First-principles data

r2SCAN+rVV10 run on (N₂H₆)(C₂O₂N₈) (#2) finished: number of electrons in occupied 2p states per N atom = 3.1, centre of gravity of the occupied N 2p states with respect to the top of the valence band = -5.36 eV
r2SCAN+U run on VFeLaSrO₆ (#1) finished: number of electrons in occupied 5d states per La atom = 1.2, centre of gravity of the occupied La 5d states with respect to the top of the valence band = -4.03 eV, number of electrons in occupied 4f states per La atom = 0.2, centre of gravity of the occupied La 4f states with respect to the top of the valence band = -3.07 eV, number of electrons in occupied 3d states per Fe atom = 5.6, centre of gravity of the occupied Fe 3d states with respect to the top of the valence band = -6.58 eV